First-principles data

4H-SiC in P63mc, Mn(Si) defect, 4H polytype, charge -2, spin 5/2, on the hexagonal site of Si, about C3v symmetry, nucleus: C with 3 Si at 1.81 to 1.82 Å and 1 Mn at 2.07 Å, 2.07 Å from the atom with the most spin
functional: PBEsol on HSE06 geometries
¹³C Fermi contact term a: -3.73 MHz
axial component b of the carbon-13 hyperfine tensor (A∥ = a + 2b): 1.12 MHz
spin density integrated over the atom's Voronoi cell: 0.071 electrons